DFT results

Q: What does DFT (r2SCAN) give for Cu6BaAs2 (P4/mmm, tetragonal)?
A: The ρ_calc is 7.29 g/cm3, the decomposition energy ΔEd (compound minus competing phases) is 14 meV/atom, the cohesive energy (E_coh) is 3.79 eV/atom and the D(EF) is 0.33 per eV per atom.

Experimentally, Ti2O (P-3m1) has a density of 5 g/cm³ (hexagonal, X-ray density).
Q: What does DFT (r2SCAN) give for anti-CdI2-type Ti2O (P-3m1)?
A: The ρ_calc is 5.11 g/cm3, the cohesive energy (E_coh) is 6.05 eV/atom and the D(EF) is 0.31 per eV per atom.

Task: estimate the DFT (r2SCAN) result for Be2Pd3Dy (P6/mmm, hexagonal).
Answer: ρ_calc 9.36 g/cm3, decomposition energy ΔEd (compound minus competing phases) 21 meV/atom and D(EF) 0.32 per eV per atom

Q: What does DFT (r2SCAN) give for BaCd4As3 (R-3m)?
A: The ρ_calc is 6.34 g/cm3, the decomposition energy ΔEd (compound minus competing phases) is 73 meV/atom, the cohesive energy (E_coh) is 2.35 eV/atom and the D(EF) is 0.20 per eV per atom.

Task: estimate the DFT (r2SCAN) result for PtSrP (I41md, tetragonal).
Answer: ρ_calc 8.11 g/cm3, cohesive energy (E_coh) 4.85 eV/atom and D(EF) 0.375 per eV per atom

Experimentally, Mg3BN3 (P63/mmc) has a density of 2.39 g/cm³ (hexagonal, Mg3BN3(I), low-pressure phase).
Task: estimate the DFT (r2SCAN) result for low-pressure Mg3BN3.
Answer: ρ_calc 2.41 g/cm3, decomposition energy ΔEd (compound minus competing phases) 16 meV/atom and cohesive energy (E_coh) 4.71 eV/atom

Task: estimate the DFT (r2SCAN) result for Al6CdCa3O12 (R3m, rhombohedral).
Answer: ρ_calc 2.79 g/cm3 and cohesive energy (E_coh) 5.90 eV/atom

Q: What does DFT (r2SCAN) give for Y2PtH4 (I4/mmm)?
A: The ρ_calc is 7.63 g/cm3, the decomposition energy ΔEd (compound minus competing phases) is 48 meV/atom, the cohesive energy (E_coh) is 4.12 eV/atom and the D(EF) is 0.34 per eV per atom.

In the lab, InNb2C (P63/mmc) shows a density of 8.3 g/cm³.
Task: estimate the DFT (r2SCAN) result for InNb2C MAX phase.
Answer: ρ_calc 8.21 g/cm3, decomposition energy ΔEd (compound minus competing phases) -59 meV/atom, cohesive energy (E_coh) 6.24 eV/atom and D(EF) 0.42 per eV per atom

Task: estimate the DFT (r2SCAN) result for MgAs2O4 (P21/c, monoclinic).
Answer: ρ_calc 3.83 g/cm3, decomposition energy ΔEd (compound minus competing phases) 40 meV/atom and cohesive energy (E_coh) 4.47 eV/atom

Task: estimate the DFT (r2SCAN) result for Al2Mg (I41/amd, tetragonal).
Answer: ρ_calc 2.43 g/cm3, decomposition energy ΔEd (compound minus competing phases) 35 meV/atom, cohesive energy (E_coh) 2.94 eV/atom and D(EF) 0.39 per eV per atom

Q: What does rev-vdW-DF2 give for Ta3SeI7 (P63mc)?
A: The ρ_calc is 7.42 g/cm3 and the decomposition energy ΔEd (compound minus competing phases) is -20 meV/atom.

Task: estimate the DFT (r2SCAN) result for LiWO4H (P-1, triclinic).
Answer: ρ_calc 5.24 g/cm3, decomposition energy ΔEd (compound minus competing phases) 18 meV/atom and cohesive energy (E_coh) 5.40 eV/atom

Task: estimate the r2SCAN+rVV10 result for ZnTb2Sb4 (P-4m2, tetragonal).
Answer: ρ_calc 7.95 g/cm3, decomposition energy ΔEd (compound minus competing phases) 14 meV/atom and D(EF) 0.28 per eV per atom

Task: estimate the r2SCAN+rVV10 result for Br3Cl2F3 (Cm, monoclinic).
Answer: ρ_calc 3.27 g/cm3 and cohesive energy (E_coh) 1.72 eV/atom

Task: estimate the DFT (r2SCAN) result for CdAgTaTi2 (Fmm2, orthorhombic).
Answer: ρ_calc 9.19 g/cm3, decomposition energy ΔEd (compound minus competing phases) 63 meV/atom, cohesive energy (E_coh) 4.25 eV/atom and D(EF) 0.93 per eV per atom

Task: estimate the DFT (r2SCAN) result for pyrochlore Nb2Sn2O7.
Answer: ρ_calc 5.94 g/cm3, decomposition energy ΔEd (compound minus competing phases) 144 meV/atom and cohesive energy (E_coh) 5.80 eV/atom

Task: estimate the r2SCAN+rVV10 result for CoSr2H6I (R3m, rhombohedral).
Answer: ρ_calc 3.98 g/cm3, decomposition energy ΔEd (compound minus competing phases) 18 meV/atom and cohesive energy (E_coh) 3.19 eV/atom

Task: estimate the DFT (r2SCAN) result for ScCuBaTe3 (Cmcm, orthorhombic).
Answer: ρ_calc 5.88 g/cm3, decomposition energy ΔEd (compound minus competing phases) -23 meV/atom and cohesive energy (E_coh) 4.16 eV/atom

Task: estimate the r2SCAN+rVV10 result for Sr4GeS5 (P21/m).
Answer: ρ_calc 3.51 g/cm3, decomposition energy ΔEd (compound minus competing phases) 41 meV/atom and cohesive energy (E_coh) 4.75 eV/atom

Q: What does DFT (r2SCAN) give for Cd2SiS4 (I-42m, tetragonal)?
A: The ρ_calc is 3.65 g/cm3, the decomposition energy ΔEd (compound minus competing phases) is -1 meV/atom and the cohesive energy (E_coh) is 3.46 eV/atom.

Task: estimate the r2SCAN+rVV10 result for AuNaS (Cmcm, orthorhombic).
Answer: ρ_calc 6.25 g/cm3 and cohesive energy (E_coh) 3.39 eV/atom

As measured, SnK2Br6 (phase not stated) has a density of 3.783 g/cm³.
Task: estimate the r2SCAN+rVV10 result for SnK2Br6 (P21/c, monoclinic).
Answer: ρ_calc 3.90 g/cm3, decomposition energy ΔEd (compound minus competing phases) -70 meV/atom and cohesive energy (E_coh) 2.94 eV/atom

Q: What does r2SCAN+U give for MgLi2F4 (Cmmm, orthorhombic)?
A: The ρ_calc is 2.68 g/cm3.